amorphous InGaO_x (In/Ga = 2/1), O atom (bonded to 3 In and 1 Ga; 3.26 Å from the defect) at interstitial H (charge +1; as a hydroxyl; nearest metals In at 2.3 Å, In at 2.6 Å, In at 2.7 Å, In at 2.7 Å and Ga at 3.0 Å) by LAK on r2SCAN geometries (remark: such values missed their lab check; a learned potential made the glass) -> NQCC C_Q for ¹⁷O -3.67 MHz
HfZrO4 (Pc), Sc on Hf's site next to Ti on Hf's site, polar orthorhombic phase, Hf and Zr in alternate (001) planes, charge 0, spin 1/2, about C1 symmetry, nucleus: Zr with 7 O at 2.02 to 2.29 Å, 2.28 Å from the atom with the most spin by PBEsol on HSE06 geometries (remark: hardly checked against measurements for such a metal; a lower, rearranged state exists; the isotropic part is numerically unsure by about 3 MHz; the isotropic part lacks core polarization) -> isotropic component of the ⁹¹Zr hyperfine tensor 5.36 MHz
alpha-cristobalite SiO2 (101) surface carrying 4.9 × 10¹⁴ single silanols/cm², gain peak (mostly the O-H stretch of weakly hydrogen-bonded OH bonded to Si) in the infrared difference spectrum (after less before, reacting groups only, field normal to the surface, 20 cm-1 line width) of the step O-HfBr3* + H2O → O-HfBr2(OH)* + HBr (earlier: HfBr4 binds at O-H and loses Br as HBr), lateral cell size 1.6 nm² by r2SCAN+rVV10 (remark: such values missed their lab check in r2SCAN+rVV10; the product may have lower forms) -> harmonic vibrational wavenumber ν̃ 3663 cm-1
C (Fd-3m), B on C's site next to interstitial H, net spin 1 μB at charge -1 and 0 μB at charge -2 by HISS (remark: the pair isn't bound at some charges; such barriers missed their lab check, and real ones can be far lower) -> classical electron-capture energy barrier from the crossing of the configuration-coordinate curves, initial charge -1 0.08 eV, Eb (Marcus), electron capture, q = -1 0.09 eV